Calculated properties

ωB97X-D3(BJ) predicts that gaseous TaCl5(PMe3)⁺ (doublet, cation of: pentachloro(trimethylphosphine)tantalum) has a largest Cl-Ta-P angle of 166 degrees.